Simulation summary

LAK on r²SCAN geometries gives an O atom (bonded to 2 In and 1 Ga; 3.39 Å from the defect) at an O vacancy (charge +2; the missing O was bonded to 2 In and 2 Zn; nearest metals In at 2.3 Å, In at 2.5 Å, Zn at 2.5 Å, Zn at 2.7 Å and Zn at 2.8 Å) in a-InGaZnO (In:Ga:Zn = 5:1:3) (remark: such values missed their lab check; a learned potential made the glass; includes a lasting rearrangement of the glass) a quadrupole coupling C_Q of ¹⁷O of 3.74 MHz.
DD-r²SCAN predicts that P on Ge's site in α-quartz GeO2 (P3121) (net spin 1 μB at charge 0 and 0 μB at charge -1) (remark: one charge is never the lowest (negative U)) has a mass-weighted displacement ΔQ between the charge states (0/-1) of 3.69 amu^½ Å and a largest displacement of an atom between the charge states (0/-1) of 0.31 Å.
r²SCAN ΔSCF on r²SCAN+rVV10 geometries predicts that an S atom (in SH; bonded to H, and to 2 Ga of the surface) of reacted H2S (split into SH (on Ga) and H (on O)) on bare (010)-oriented β-Ga$_2$O$_3$ surface (at a coverage of 0.73/nm²) (remark: not checked against measurements; the surface is metastable, as it has a lower form; other products may be lower) has a core-level S 2p3/2 binding-energy shift (relative to S bonded to 2 H in gaseous H2S) of -1.23 eV, an initial-state part of the S 2p3/2 shift (relative to S bonded to 2 H in gaseous H2S) of 1.26 eV and a final-state (screening) part of the S 2p3/2 shift (relative to S bonded to 2 H in gaseous H2S) of -2.49 eV.
ωB97M-V//ωB97X-D3(BJ) predicts that gaseous InCpCl (name: chloro(cyclopentadienyl)indium) (remark: not checked against measurements) has an adiabatic electron affinity of 3.08 eV.
r²SCAN on HSE06 geometries gives the Ta$_\text{Hf}$ defect in polar orthorhombic hafnium oxide (#29) (net charge -1, spin quantum number 1, approx. C1 local symmetry) (remark: the electron may be partly the host's own) a net spin on all the Hf atoms of 0.22 electrons, a net spin on all the O atoms of 0.51 electrons and a net spin on all the Ta atoms of 1.27 electrons.
optB86b-vdW on r²SCAN geometries predicts that interstitial Be diffusion in tetragonal Ta (tantalum) (#136) (remark: the same calculation in r2SCAN missed its lab check) has an energy of the highest saddle above the substitutional guest of 1.92 eV.
hybrid DFT (HSE06) gives extra O atom at an interstitial site near the amorphous Al$_2$O$_3$/amorphous InGa$_3$Zn$_2$O$_8$ interface (1.9 Å into the amorphous InGa3Zn2O8 from interface 1, bonded to 2 Ga + 1 Zn at charge +1, bonded to 1 Ga + 1 In + 1 Zn at charge -2) (remark: one site in one model; its depth differs with its charge; this method missed its lab check) an isotropic O-17 hyperfine coupling of the atom with the most spin (charge state -1) of -62.7 MHz.
DFT (r2SCAN) gives O vacancy with added H near the amorphous ZrO$_2$/amorphous Al$_2$O$_3$ interface (in the amorphous ZrO$_2$, 1.8 Å away from interface 1) (remark: one site in one model; the passivant doesn't stay bonded at the defect; its depth differs with its charge; this method missed its lab check) a O-H bond length (charge state +3) of 1.024 Å, a harmonic O-H stretch wavenumber (charge state +3) of 2496 cm-1 and a harmonic O-D stretch wavenumber (charge state +3) of 1817 cm-1.
r²SCAN+rVV10 gives lithium and hafnium co-doped AlN, hexagonal BN-like polymorph with planarity enforced, 8.33% and 16.7% of cation sites respectively (fully relaxed, single Al$_{36}$Hf$_8$Li$_4$N$_{48}$ SQS) an effective coordination number of N of 4.5 and a mean bond length of N of 1.985 Å.
LC-ωPBE-D3(BJ)/SMD//B3LYP-D4 gives the aqueous cleavage of the Sn-O bond of Sn(CH3)(OH)2-OSn(OH)2CH3 (a cluster model of a tin-oxo resist) by H2PO4⁻ (3 further explicit waters, etchant at 1 mol/L, a path on which the metal first binds the new group) (remark: this method missed its lab check; the change with temperature is unreliable; rough, as its top isn't a saddle; the metal has fewer neighbors than in many solids, so may react far more easily than its film; the metal may hold too few waters; ωB97M-V's barriers on metals are below measured ones; forms with a further bridge, which can be much lower, were left out) a log10 of the Eyring rate per bond in s⁻¹ (80 °C, 1 mol/L of etchant) of 9.4 and a log10 of the Eyring rate per bond in s⁻¹ (160 °C, 1 mol/L of etchant) of 10.2.
ωB97M-V/SMD//B3LYP-D4 with no outer waters gives [B(H$_2$PO$_4$)$_2$(OH)(H$_2$O)] dissolved in water (tetrahedral, singlet, ligand bound by 2 phosphoryl O, protonated at phosphoryl O ×4; ligand, in any protonation state: phosphate) a HOMO energy of -11.376 eV, a LUMO energy (may be a diffuse state) of 0.569 eV, a continuum solvation energy of -123.5 kJ/mol and a dipole moment of 10.01 D.
DD-RSH-CAM predicts that the Pt$_\text{i}$ defect in rhombohedral Pb$_2$ZrTiO$_6$ (PZT 50/50) (#160) (remark: a lower state may be missing; spin-orbit coupling matters here, and is left out; less sure for a partly filled d or f shell; a charge may not be stable; an unsure finite-size correction; this method missed its lab check) has a transition level above valence band (+5/+4) of 0.21 eV and a transition level below conduction band (+5/+4) of 4.21 eV.
rev-vdW-DF2 gives an ordered monolayer of the alkyne C10H18 (R-C≡CH → RCC* + ½ H2, R = octyl) on unmodified aluminum (111) (surface density 4.15 molecules per nm², 2 in each cell) (remark: this kind of calculation missed its lab check; such changes were mostly too negative; a thicker slab binds a little more weakly) a change in work function on coating of -1.22 eV.
binary-encounter-Bethe (BEB) theory on G0W0 levels//ωB97X-D3(BJ) predicts that gaseous Ru(PMe3) (name: (trimethylphosphine)ruthenium) (remark: not checked against measurements; G0W0's first level is far from the vertical ionization energy) has an electron-impact ionization rate coefficient (Maxwellian electrons, kT = 2 eV) of 3.7e-15 m³/s, an electron-impact ionization rate coefficient (Maxwellian electrons, kT = 3 eV) of 1.5e-14 m³/s, an electron-impact ionization rate coefficient (Maxwellian electrons, kT = 5 eV) of 6e-14 m³/s and an electron-impact ionization rate coefficient (Maxwellian electrons, kT = 10 eV) of 2.2e-13 m³/s.
ωB97X-D3(BJ) gives the transition state of the gas-phase ligand exchange Ni(CH2CHCH2)Cp + In(CH3)3 → Ni(CH3)Cp + In(CH2CHCH2)(CH3)2 (singlet path) a In-C distance (forming bond) of 2.29 Å and a In-C Mayer bond order (forming bond) of 0.66.
DFT (r2SCAN) predicts that an O atom (bonded to 3 In and 1 Zn; 3.07 Å from the defect) at an O vacancy with one H 2.5 Å away (charge -1; as H on metal; the missing O was bonded to 3 In and 1 Ga; the metals nearest to the vacant site are Ga at 1.6 Å, In at 2.1 Å, In at 2.2 Å, In at 2.4 Å and In at 3.6 Å) in a-InGaZnO (In:Ga:Zn = 10:1:1) (remark: not checked against measurements; a learned potential made the glass; the structure isn't a minimum in HSE06; metals trap two of the electrons, and in HSE06 such forms are almost never as stable as charge +1; without the cell's charged background, about 0.2 eV higher per unit of positive charge; with the core hole its sign may differ) has an initial-state O 1s binding-energy shift (relative to its element's mean in the defect-free film) of 0.18 eV and an initial-state O 1s binding-energy shift (relative to the same atom without the defect) of -0.09 eV.
r²SCAN+rVV10 predicts that the reaction Al* + F* + CF3COOH(g) → Al(CF3COO)* + HF(g) at the added Al atom (originally bonded to 5 F) on α-AlF$_3$(01-12) with an added AlF$_3$ monomer (cell area 1.92 nm²) (remark: not checked against measurements; a state may be metastable) has a reaction energy of the ligand's uptake of -0.20 eV.
DFT (r2SCAN) predicts that a Zn atom (bonded to 4 O; 3.60 Å from the defect) at an O vacancy holding one H (charge -1; as H on metal; the missing O was bonded to 3 In and 1 Zn; nearest metals In at 2.0 Å, Zn at 2.4 Å, In at 2.4 Å, In at 2.5 Å and Zn at 2.9 Å) in a-InGaZnO (In:Ga:Zn = 2:1:3) (remark: such values missed their lab check; a learned potential made the glass; metals trap two of the electrons, and in HSE06 such forms are almost never as stable as charge +1; includes a lasting rearrangement of the glass; the sign means little, as η is near 1) has a quadrupole coupling C_Q of ⁶⁷Zn of 18.0 MHz and a field-gradient asymmetry η of 1.
DFT (r2SCAN) predicts that an In atom (bonded to 6 O; 3.16 Å from the defect) at interstitial H (charge -1; as H on metal; nearest metals In at 1.8 Å, Ga at 1.9 Å, Ga at 2.7 Å, Ga at 3.2 Å and In at 3.2 Å) in amorphous In-Ga-Zn oxide (In:Ga:Zn = 2:1:1) (remark: such values missed their lab check, which had only other elements; a learned potential made the glass; the structure isn't a minimum in HSE06; usually not the lowest form at this charge; includes a lasting rearrangement of the glass) has a quadrupole coupling C_Q of ¹¹⁵In of 78 MHz and a field-gradient asymmetry η of 0.14.
DFT (PBEsol) predicts that randomly placed W atoms on Zr sites in ZrN (Fm-3m) (12.0 per 100 lattice sites, or 24% of the Zr sites) has a density of states at the Fermi level of 0.31 states/(eV atom).
rev-vdW-DF2 with spin-orbit coupling gives SnSSe (S-Sn-Se upward) on SnS$_2$, AbC BaC stacked heterobilayer (stacking sequence read from the bottom up, capital letters denote anions, lattice-matched by strain) (remark: not checked against measurements) a valence band maximum relative to the vacuum above (at Γ) of -5.896 eV, a share of the valence band maximum on layer 1 from the bottom of 0.00 %, a share of the valence band maximum on layer 2 from the bottom of 100 %, a conduction band minimum relative to the vacuum above (at M) of -5.277 eV, a share of the conduction band minimum on layer 1 from the bottom of 53 % and a share of the conduction band minimum on layer 2 from the bottom of 47 %.
ωB97M-V/SMD//B3LYP-D4 with no outer waters gives [WOF$_3$(OH)$_2$]²⁻ in aqueous solution (six-coordinate octahedral, total spin 1/2) an intrinsic atomic orbital charge on W of 1.98 e, a mean intrinsic atomic orbital charge per F ligand of -0.69 e, a mean intrinsic atomic orbital charge per hydroxide ligand of -0.55 e, an intrinsic atomic orbital charge on the oxo ligand of -0.82 e, an intrinsic atomic orbital charge on the most positive H of 0.380 e and a spin population on W of 0.94.
r²SCAN molecular dynamics predicts that the N knock-on in hexagonal GaN (gallium nitride) (#186) (wurtzite, coordinated by 4 Ga, 192-atom supercell at 0 K, recoil away from a neighbor about 3° off their bond axis, 68° from the direction to a bonded neighbor, 107° from the c axis, impact parameter 1.4 Å with the N atom 4.3 Å ahead) (remark: not checked against measurements) has an energy stored in the relaxed damage (after a recoil of 17.2 eV) of 8.15 eV.
r²SCAN ΔSCF predicts that a Hf atom (bonded to 5 O at 1.99 to 2.22 Å, 1 H at 2.31 Å and 1 Pt at 3.00 Å; bonded to the added H; 3.0 Å into the monoclinic HfO2(010) from the electrode's outer plane) at H on O's site (1.7 Å into the monoclinic HfO2(010) from the electrode's outer plane) in a stack of monoclinic HfO2(010) between Pt(111) electrodes (remark: atoms' shifts narrowly missed their lab check; one small model of the interface; the frozen core made Hf's shifts 21% too large in test molecules) has a core-level Hf 4f binding-energy shift (relative to the same atom without the defect) of 0.20 eV.